hexagonal perovskite Nb4Ba5O15 / r2SCAN meta-GGA / mean Bader charge on barium atoms 1.61 e / mean Bader charge on niobium atoms 2.78 e / mean Bader charge on oxygen atoms -1.28 e
GaAgRb2F6 [Fm-3m] / r²SCAN shifted to the HSE06 gap / energy at which direct absorption first reaches 10 per micrometre 7.70 eV / optical absorption coefficient for vertical transitions at a wavelength of 589 nm 0.00 per μm / ideal solar cell efficiency for a 0.5 μm thick absorber with direct absorption only 0.0 %
LiYF4 [I41/a] / r2SCAN meta-GGA / C16 12.7 GPa
In3Zn8La3 [Immm] / r2SCAN meta-GGA / imaginary part of the interband dielectric function at 3 eV 10 / imaginary part of the interband dielectric function at 5 eV 7.7
RhSbTe [P213] / r2SCAN meta-GGA / mean Bader charge on rhodium atoms -0.38 e / mean Bader charge on antimony atoms 0.44 e / mean Bader charge on tellurium atoms -0.07 e
C9H8ClN9O6 [P-1] / HSE06 hybrid DFT / theoretical band-gap energy 2.5 eV
Cu2Bi2LaO4S2 [I4/mmm] / r²SCAN+rVV10 / magnitude of C_Q(S) 5.98 MHz / highest ν_NQR(S) 2.99 MHz
CrKFr2F6 [Fm-3m] / r²SCAN+U / opposite-spin valence band edge below the VBM 2.21 eV / absolute difference between majority- and minority-spin CBM energies 0.86 eV
ZnFe3C [R-3m] / r2SCAN meta-GGA / Drude plasma frequency 2.69 eV / √⟨v_F²⟩ 3.09 ×10⁵ m/s / electrical resistivity times electron MFP 22.0 ×10⁻¹⁶ Ω m² / lowest plasma frequency ω_p 2.69 eV / maximum plasma frequency 2.69 eV / product of resistivity and electron mean free path along the most favourable axis 21.8 ×10⁻¹⁶ Ω m²
PuCu3Rb2F12 [P-1] / r²SCAN+U / saturation magnetic polarisation J_s 0.12 T
TiLi6I8 [R-3m] / r²SCAN+U+rVV10 / atomic volume 28 Å³ per atom
RbInGa2Cl8 [P-3] / r²SCAN+rVV10 / magnitude of C_Q(In) 63.9 MHz / highest ν_NQR(In) 10.7 MHz / principal EFG component V_zz at the Ga site -0.28 ×10²¹ V/m² / EFG asymmetry (Ga) 0.00 / magnitude of C_Q(Ga) 1.17 MHz / highest ν_NQR(Ga) 0.583 MHz
Sn3GaIr2Ca2 [Cm] / r2SCAN meta-GGA / Drude plasma frequency 4.29 eV / √⟨v_F²⟩ 6.15 ×10⁵ m/s / electrical resistivity times electron MFP 17.3 ×10⁻¹⁶ Ω m² / lowest plasma frequency ω_p 3.50 eV / maximum plasma frequency 5.15 eV / product of resistivity and electron mean free path along the most favourable axis 12.4 ×10⁻¹⁶ Ω m²
CdCu2B2O6 [P21/c] / r2SCAN meta-GGA / ΔE to next VB (same spin) 0.00 eV
CuNiCa2 [P21/m] / r2SCAN meta-GGA / reflectance dip wavelength 420 nm / reflectance R(λ_dip) 51 %
NaMg2(SO3)2(OH)·H2O [P-1] / r²SCAN+rVV10 / energy above the ground-state hull 50 meV/atom / cohesive energy (E_coh) 4.39 eV/atom / ρ 2.56 g/cm^3